{"compound": "the reaction Al(acac)(CH3)2* → Al(acac)(CH3)* + CH3* on Ni(111)", "system": "acac: acetylacetonate", "method": "RPBE//rev-vdW-DF2", "remark": "this method puts whole depositions too far uphill; a pose with a barely broken bond is lower", "ΔEr (each adsorbed species calculated separately) [eV]": -0.55}
{"compound": "the reaction SiI3* → SiI2* + I* on Ni-terminated δ-Ni2Si(100) (axes b < a < c) precovered with 13.4 Si per nm²", "system": "1.05 nm² cell", "method": "r2SCAN+rVV10//rev-vdW-DF2", "remark": "not checked against measurements; the surface itself rearranges", "ΔEr (each adsorbed species calculated separately) [eV]": -0.67}
{"compound": "monoclinic ZrO2(-111) bearing 4.5 bridging OH per nm² (hydroxylated)", "system": "reaction O-H* + Zr(OMe)4 → O-Zr(OMe)3* + MeOH (first ligand exchange), 1.33 nm² surface cell", "method": "r2SCAN+rVV10", "remark": "not checked against measurements", "reaction energy from separated reactants to separated products [eV]": -2.81, "ΔE (separated reactants → adsorbed products, before desorption) [eV]": -3.49, "energy of desorption of the volatile reaction product [eV]": 0.67}
{"compound": "CoCl2* → CoCl* + Cl* on Co-precovered, Si-terminated CoSi2(111) (5.4 Co/nm²)", "system": "1.12 nm² surface supercell", "method": "r2SCAN+rVV10//rev-vdW-DF2", "remark": "this method puts whole depositions too far uphill; may include the slab's own magnetism", "ΔEr (each adsorbed species calculated separately) [eV]": 0.37}
{"compound": "the reaction H2O* → OH* + H* on Si/Ti-terminated Ti5Si3(0001)", "method": "RPBE//rev-vdW-DF2", "remark": "not checked against measurements; the program warned about an electronic state", "ΔEr (each adsorbed species calculated separately) [eV]": -2.42}
{"compound": "reaction Ru(dmbd)(CO)3* + O* → Ru(dmbd)(CO)2* + CO2* on Ru(10-15)", "system": "dmbd: 2,3-dimethylbutadiene", "method": "RPBE//rev-vdW-DF2", "remark": "this method puts whole depositions too far uphill; a bond is so stretched that an adsorbate may be little more than its pieces", "ΔEr (each adsorbed species calculated separately) [eV]": -0.01}
{"compound": "reaction Al(C2H5)2(Cp)* → Al(C2H5)2* + (Cp)* on Al-terminated Ni2Al3(10-11)", "method": "RPBE//rev-vdW-DF2", "remark": "this method puts whole depositions too far uphill; an adsorbate's ring lies on the surface, and has nearly left its metal", "ΔEr (each adsorbed species calculated separately) [eV]": -0.59}
{"compound": "CH2C* → CHC* + H* on C-precovered, Al-terminated Al3Ti(110) (10.7 C/nm²)", "system": "1.4 nm² surface supercell", "method": "optB88-vdW//rev-vdW-DF2", "remark": "not checked against measurements; the surface itself rearranges; the layer rearranges into a lower form than its reference; the layer rearranges into a higher form than its reference, and a lower one may exist; the layer has a lower arrangement that the search missed; may include a further rebuilding of the surface", "ΔEr (each adsorbed species calculated separately) [eV]": -0.33}